Within PBEsol, monoclinic SnPTe<sub>3</sub> in Pm, no. 6 (Pm order with 50% unlike pairs) is found to have an average DOS within approximately ±0.4 eV of the Fermi level of 0.345 states/eV per atom and a ΔE relative to the P21/m configuration of 9.655 meV atom⁻¹.
Within r²SCAN, In3NAs2 in P3m1 (at 3 GPa) is found to have an average DOS within approximately ±0.4 eV of the Fermi level of 0.101 states/eV per atom.
trigonal Ga<sub>2</sub>MnV<sub>3</sub>C<sub>2</sub> in P-3m1, no. 164 (P-3m1 order with 17% unlike pairs) was studied in PBEsol, where its average DOS within approximately ±0.4 eV of the Fermi level equals 0.652 states/eV per atom, its degree of spin polarisation around E<sub>F</sub> equals 9.21 %, its largest local spin magnetic moment μ<sub>spin</sub> equals 1.597 μ_B and its ΔE relative to the P3m1 configuration equals 0.509 meV atom⁻¹.
trigonal Sn<sub>6</sub>Cu<sub>4</sub>AuCo in P-3m1, no. 164 (at 10 GPa) was studied in LDA, where its average DOS within approximately ±0.4 eV of the Fermi level equals 0.396 states/eV per atom.
monoclinic In<sub>2</sub>Ag<sub>8</sub>Sb in C2/m, no. 12 was studied in LDA, where its average DOS within approximately ±0.4 eV of the Fermi level equals 0.260 states/eV per atom.
triclinic BiYTl<sub>2</sub>S<sub>4</sub> in P-1, no. 2 was studied in HSE06, where its average DOS within approximately ±0.4 eV of the Fermi level equals 0.212 states/eV per atom.
Within r²SCAN+rVV10, Ti3V3MoCo in R3 is found to have an average DOS within approximately ±0.4 eV of the Fermi level of 1.075 states/eV per atom and a ΔE relative to the R-3 configuration of 18.50 meV atom⁻¹.
Within r²SCAN+rVV10, rhombohedral Nb<sub>3</sub>ZrSe<sub>8</sub> in R-3m, no. 166 (on the lattice of ZrTi3Se8) is found to have an average DOS within approximately ±0.4 eV of the Fermi level of 0.543 states/eV per atom.
Within vdW-DF2, cubic Zn<sub>7</sub>Ti in Fm-3m, no. 225 is found to have an average DOS within approximately ±0.4 eV of the Fermi level of 0.575 states/eV per atom.
Sc4Mn2Fe2Si3Ge in Pm was studied in vdW-DF2, where its average DOS within approximately ±0.4 eV of the Fermi level equals 0.943 states/eV per atom, its degree of spin polarisation around E<sub>F</sub> equals -12.84 % and its largest local spin magnetic moment μ<sub>spin</sub> equals 2.164 μ_B.
Within SCAN, tetragonal Al<sub>2</sub>Ni<sub>9</sub>Si in P4/mmm, no. 123 (at 3 GPa) is found to have an average DOS within approximately ±0.4 eV of the Fermi level of 0.860 states/eV per atom.
Within LDA, orthorhombic Ni<sub>3</sub>CoSi<sub>4</sub> in Pmc2<sub>1</sub>, no. 26 (-4.5% biaxial strain in the (001) plane) is found to have an average DOS within approximately ±0.4 eV of the Fermi level of 0.285 states/eV per atom.